As2Se3 glass, reaction As-Se + H2 → As-H + H-Se of one molecule with one As-Se bond, single reaction site picked for a low TS: breaking bond 2.67 Å, first shell of attacked As 3 Se, first shell of leaving Se 2 As, angle at leaving atom 108° by transition-state theory on r²SCAN+rVV10 (remark: not checked against measurements; a learned potential made the glass; no tunnelling or back reaction) => log10(A/s⁻¹) at 25 °C (ZPE term included in A) 12.8, log10(k/s⁻¹) at 400 °C, with the molecule already next to the bond 5.7, log₁₀ of the pseudo-first-order rate constant per bond in s⁻¹, in equilibrium with gas at 1 bar and 400 °C -2.5, log10(A/s⁻¹) at 400 °C (ZPE term included in A) 12.4, log10(k/s⁻¹) at 900 °C, with the molecule already next to the bond 8.3, log₁₀ of the pseudo-first-order rate constant per bond in s⁻¹, in equilibrium with gas at 1 bar and 900 °C 1.5
amorphous In2O3, reaction In-O + NH3 → In-NH2 + H-O of one molecule with one In-O bond, at one 2.15 Å bond picked for a low product, with the attacked In bonded to 6 O, and the leaving O to 4 In at angles of 95°, 103° and 124° to the bond by transition-state theory on r²SCAN+rVV10 (remark: not checked against measurements; a learned potential made the glass; other bonds change too; leaves out any barrier to the bond's final parting; no tunnelling or back reaction) => log10(A/s⁻¹) at 25 °C (ZPE term included in A) 14.7, log10(A/s⁻¹) at 400 °C (ZPE term included in A) 13.8, log10(A/s⁻¹) at 900 °C (ZPE term included in A) 13.6
amorphous hydrogenated silicon carbide (a-SiC:H) containing 42 at.% hydrogen (Si40C44H60 model), reaction Si-Si + CH3OH → Si-OCH3 + H-Si of one molecule with one Si-Si bond, representative site, bond length 2.38 Å, first shell of attacked Si: 3 C + 1 Si, first shell of leaving Si: 3 C + 1 Si at 97°, 109°, 115° to the bond by transition-state theory on r²SCAN+rVV10 (remark: not checked against measurements; the glass is a bond-switching model; other bonds change too; no tunnelling or back reaction) => log10(A/s⁻¹) at 900 °C (ZPE term included in A) 11.2
porous organosilicate glass (SiCOH) with two methyl groups to three Si (modelled as Si27C18O45H54), reaction Si-CH3 + CH3OH → Si-OCH3 + CH4 of one molecule with one Si-CH3 bond, at one 1.83 Å bond picked as typical, with the attacked Si bonded to 3 O and 1 C, and the leaving C to 3 H and 1 Si at angles of 110°, 110° and 112° to the bond by transition-state theory on r²SCAN+rVV10 (remark: not checked against measurements; the glass is a bond-switching model; no tunnelling or back reaction) => log10(A/s⁻¹) at 25 °C (ZPE term included in A) 13.5, log10(k/s⁻¹) at 400 °C, with the molecule already next to the bond -3.4, log₁₀ of the pseudo-first-order rate constant per bond in s⁻¹, in equilibrium with gas at 1 bar and 400 °C -6.8, log10(A/s⁻¹) at 400 °C (ZPE term included in A) 12.3, log10(k/s⁻¹) at 900 °C, with the molecule already next to the bond 2.9, log₁₀ of the pseudo-first-order rate constant per bond in s⁻¹, in equilibrium with gas at 1 bar and 900 °C -1.6
amorphous SiOCN with 11% H (modelled as Si40O40N18C10H14), reaction Si-C + CH3OH → Si-OCH3 + H-C of one molecule with one Si-C bond, at one 1.84 Å bond picked as typical, with the attacked Si bonded to 1 O and 3 C, and the leaving C to 2 H and 2 Si at angles of 105°, 109° and 114° to the bond by transition-state theory on r²SCAN+rVV10 (remark: not checked against measurements; the glass is a bond-switching model; no tunnelling or back reaction) => log10(A/s⁻¹) at 900 °C (ZPE term included in A) 11.1
amorphous GeSe, reaction Ge-Ge + NH3 → Ge-NH2 + H-Ge of one molecule with one Ge-Ge bond, at one 2.5 Å bond picked for a low transition state and for a low product, with the attacked Ge bonded to 3 Se and 1 Ge, and the leaving Ge to 4 Ge at angles of 82°, 107° and 112° to the bond by transition-state theory on r²SCAN+rVV10 (remark: not checked against measurements; a learned potential made the glass; no tunnelling or back reaction) => log10(A/s⁻¹) at 900 °C (ZPE term included in A) 13.6
GeSe2 glass, reaction Ge-Se + HF → Ge-F + H-Se of one molecule with one Ge-Se bond, single reaction site picked for a low TS: breaking bond 2.44 Å, first shell of attacked Ge 2 Se, first shell of leaving Se 2 Ge, angle at leaving atom 94° by transition-state theory on r²SCAN+rVV10 (remark: not checked against measurements; a learned potential made the glass; the attacked bond doesn't fully break; no tunnelling or back reaction) => log10(A/s⁻¹) at 900 °C (ZPE term included in A) 12.5
amorphous SiO2 of ordinary density, built by bond switching, reaction Si-O + H2 → Si-H + H-O of one molecule with one Si-O bond, at one 1.6 Å bond picked as typical, with the attacked Si bonded to 4 O, and the leaving O to 2 Si at an angle of 147° to the bond by transition-state theory on r²SCAN+rVV10 (remark: not checked against measurements; the glass is a bond-switching model; no tunnelling or back reaction) => log10(A/s⁻¹) at 900 °C (ZPE term included in A) 8.2
BSG (Si30B8O72, B:Si = 4:15), reaction Si-O + HCl → Si-Cl + H-O of one molecule with one Si-O bond, one bond chosen as representative, 1.62 Å long, coordination 4 O at the attacked Si and 2 Si at the leaving O, angle at that O 151° by transition-state theory on r²SCAN+rVV10 (remark: not checked against measurements; the glass is a bond-switching model; rough, as the saddle's unstable mode wasn't resolved; no tunnelling or back reaction) => log10(A/s⁻¹) at 900 °C (ZPE term included in A) 10.9
SrTiO3 glass, reaction Sr-O + H2 → Sr-H + H-O of one molecule with one Sr-O bond, one 2.55 Å bond, chosen for its low-lying saddle point, between the attacked Sr (bonded to 8 O) and the leaving O (bonded to 2 Ti and 2 Sr, at 99°, 118° and 155° to the bond) by transition-state theory on r²SCAN+rVV10 (remark: not checked against measurements; a learned potential made the glass; other bonds change too; reducing the cations instead may be far more favourable; the attacked bond doesn't fully break; no tunnelling or back reaction) => log10(A/s⁻¹) at 25 °C (ZPE term included in A) 14.0, log10(A/s⁻¹) at 400 °C (ZPE term included in A) 13.3, log10(A/s⁻¹) at 900 °C (ZPE term included in A) 13.1
SiOₓ glass (x = 1.75, simulated as Si40O70), reaction Si-O + HCl → Si-Cl + H-O of one molecule with one Si-O bond, at one 1.64 Å bond picked for a low product, with the attacked Si bonded to 3 O and 1 Si, and the leaving O to 2 Si at an angle of 139° to the bond by transition-state theory on r²SCAN+rVV10 (remark: not checked against measurements; the glass is a bond-switching model; rough, as the saddle's unstable mode wasn't resolved; no tunnelling or back reaction) => log10(A/s⁻¹) at 25 °C (ZPE term included in A) 12.5, log10(k/s⁻¹) at 400 °C, with the molecule already next to the bond 8.8, log₁₀ of the pseudo-first-order rate constant per bond in s⁻¹, in equilibrium with gas at 1 bar and 400 °C -3.9, log10(A/s⁻¹) at 400 °C (ZPE term included in A) 12.4, log10(k/s⁻¹) at 900 °C, with the molecule already next to the bond 10.2, log₁₀ of the pseudo-first-order rate constant per bond in s⁻¹, in equilibrium with gas at 1 bar and 900 °C -0.1
Si52N56H16 model of Si-rich a-SiN:H with 13% hydrogen content, reaction Si-N + HBr → Si-Br + H-N of one molecule with one Si-N bond, for one typical Si–N bond of length 1.75 Å, Si bound to 1 H and 3 N, departing N bound to 3 Si, Si–N–Si angles of 108° and 133° to this bond by transition-state theory on r²SCAN+rVV10 (remark: not checked against measurements; the glass is a bond-switching model; the highest of 2 saddles; no tunnelling or back reaction) => log10(A/s⁻¹) at 25 °C (ZPE term included in A) 14.2, log10(k/s⁻¹) at 400 °C, with the molecule already next to the bond 9.8, log₁₀ of the pseudo-first-order rate constant per bond in s⁻¹, in equilibrium with gas at 1 bar and 400 °C -12.1, log10(A/s⁻¹) at 400 °C (ZPE term included in A) 13.5, log10(k/s⁻¹) at 900 °C, with the molecule already next to the bond 11.2, log₁₀ of the pseudo-first-order rate constant per bond in s⁻¹, in equilibrium with gas at 1 bar and 900 °C -4.7
hydrogenated amorphous silicon carbonitride (SiCN:H) with 21% H (modelled as Si46N32C26H28), reaction Si-H + H2 → Si-H + H2 of one molecule with one Si-H bond, at one 1.49 Å bond picked for a low transition state, with the attacked Si bonded to 1 H, 1 N and 2 C, and the leaving H to 1 Si by transition-state theory on r²SCAN+rVV10 (remark: not checked against measurements; the glass is a bond-switching model; other bonds change too; no tunnelling or back reaction) => log10(A/s⁻¹) at 25 °C (ZPE term included in A) 9.7, log10(A/s⁻¹) at 400 °C (ZPE term included in A) 9.5, log10(A/s⁻¹) at 900 °C (ZPE term included in A) 9.3
HfSiO4 glass, reaction Si-O + HCl → Si-Cl + H-O of one molecule with one Si-O bond, one bond chosen as representative, 1.62 Å long, coordination 4 O at the attacked Si and 2 Si at the leaving O, angle at that O 138° by transition-state theory on r²SCAN+rVV10 (remark: not checked against measurements; a learned potential made the glass; other bonds change too; includes the molecule's move from another atom, where it may react more easily; rough, as the saddle's unstable mode wasn't resolved; the attacked bond doesn't fully break; no tunnelling or back reaction) => log10(A/s⁻¹) at 25 °C (ZPE term included in A) 12.2, log10(A/s⁻¹) at 400 °C (ZPE term included in A) 12.6, log10(A/s⁻¹) at 900 °C (ZPE term included in A) 12.8
amorphous BN with sp² bonding, reaction B-N + H2S → B-SH + H-N of one molecule with one B-N bond, at one 1.48 Å bond selected for low transition-state and product energies, attacked B coordinated by 3 N, leaving N by 3 B, B–N–B angles of 102° and 143° to the breaking bond by transition-state theory on r²SCAN+rVV10 (remark: not checked against measurements; the glass is a bond-switching model; the highest of 2 saddles; no tunnelling or back reaction) => log10(A/s⁻¹) at 25 °C (ZPE term included in A) 11.7, log10(k/s⁻¹) at 400 °C, with the molecule already next to the bond 6.8, log₁₀ of the pseudo-first-order rate constant per bond in s⁻¹, in equilibrium with gas at 1 bar and 400 °C 3.1, log10(A/s⁻¹) at 400 °C (ZPE term included in A) 11.6, log10(k/s⁻¹) at 900 °C, with the molecule already next to the bond 8.8, log₁₀ of the pseudo-first-order rate constant per bond in s⁻¹, in equilibrium with gas at 1 bar and 900 °C 3.9
Ta3N5 glass, reaction Ta-N + H2 → Ta-H + H-N of one molecule with one Ta-N bond, for one 2.2 Å bond chosen for a low-energy transition state, attacked Ta bonded to 6 N, leaving N bonded to 4 Ta at 96°, 98° and 160° to that bond by transition-state theory on r²SCAN+rVV10 (remark: not checked against measurements; a learned potential made the glass; the attacked bond doesn't fully break; no tunnelling or back reaction) => log10(A/s⁻¹) at 25 °C (ZPE term included in A) 13.1, log10(A/s⁻¹) at 400 °C (ZPE term included in A) 12.8, log10(A/s⁻¹) at 900 °C (ZPE term included in A) 12.6
Si42C10O64 model of amorphous silicon oxycarbide containing 9 at.% carbon and no hydrogen, reaction Si-C + HBr → Si-Br + H-C of one molecule with one Si-C bond, at a representative 1.89 Å Si–C bond, with the attacked Si coordinated by 2 O and 2 C, and the leaving C by 4 Si at 82°, 112° and 120° to that bond by transition-state theory on r²SCAN+rVV10 (remark: not checked against measurements; the glass is a bond-switching model; no tunnelling or back reaction) => log10(A/s⁻¹) at 25 °C (ZPE term included in A) 12.6, log10(k/s⁻¹) at 400 °C, with the molecule already next to the bond -13.2, log₁₀ of the pseudo-first-order rate constant per bond in s⁻¹, in equilibrium with gas at 1 bar and 400 °C -16.7, log10(A/s⁻¹) at 400 °C (ZPE term included in A) 12.0, log10(k/s⁻¹) at 900 °C, with the molecule already next to the bond -2.6, log₁₀ of the pseudo-first-order rate constant per bond in s⁻¹, in equilibrium with gas at 1 bar and 900 °C -7.1
amorphous SiBCN with 8 at.% H (Si28B24N54C8H10 model), reaction B-N + CH3OH → B-OCH3 + H-N of one molecule with one B-N bond, reaction at one typical bond 1.51 Å long, with 2 N and 1 C around the attacked boron and 1 B and 2 Si around the outgoing nitrogen, whose remaining bonds lie 124° and 140° from the reacting bond by transition-state theory on r²SCAN+rVV10 (remark: not checked against measurements; the glass is a bond-switching model; the attacked bond doesn't fully break; no tunnelling or back reaction) => log10(A/s⁻¹) at 25 °C (ZPE term included in A) 13.0, log10(A/s⁻¹) at 400 °C (ZPE term included in A) 11.7, log10(A/s⁻¹) at 900 °C (ZPE term included in A) 11.3